{"compound": "NbMnNiPt", "space_group": "Pmmm", "method": "r2SCAN", "magnetisation [T]": 0.40, "spin polarisation at Fermi level [%]": -88}
{"compound": "SrCaVF₆", "space_group": "P3̄1c, No. 163", "method": "r2SCAN+U", "magnetisation [T]": 0.25}
{"compound": "K₃WF₈", "space_group": "Cmc2₁, No. 36", "method": "r2SCAN+U", "magnetisation [T]": 0.064}
{"compound": "K₂GaPuBr₆", "space_group": "P2₁/c, No. 14", "method": "r2SCAN+U", "magnetisation [T]": 0.16}
{"compound": "Y6NiRu", "space_group": "Pmc21", "method": "r2SCAN", "magnetisation [T]": 0.014, "spin polarisation at Fermi level [%]": 1}
{"compound": "Ba₅Y₈Co₄O₂₁", "space_group": "I4/m, No. 87", "method": "r2SCAN+U", "magnetisation [T]": 0.26}
{"compound": "RbTl₂PuCl₆", "space_group": "P2₁/c, No. 14", "method": "r2SCAN+U", "magnetisation [T]": 0.17}
{"compound": "ZrVAl", "space_group": "Imma, No. 74", "method": "r2SCAN", "magnetisation [T]": 0.075, "spin polarisation at Fermi level [%]": 22}
{"compound": "TiCuBi", "space_group": "Pmma, No. 51", "method": "r2SCAN+rVV10", "magnetisation [T]": 0.14, "spin polarisation at Fermi level [%]": 8}
{"compound": "Cs₂Hg₂UCl₆", "space_group": "C2/m, No. 12", "method": "r2SCAN+rVV10", "magnetisation [T]": 0.062}
{"compound": "Sc₆CoRh₂", "space_group": "Fmmm, No. 69", "method": "r2SCAN", "magnetisation [T]": 0.21, "spin polarisation at Fermi level [%]": 78}
{"compound": "CaLa₇Mn₈O₂₄", "space_group": "Pm, No. 6", "method": "r2SCAN+U", "magnetisation [T]": 0.76, "spin polarisation at Fermi level [%]": 100}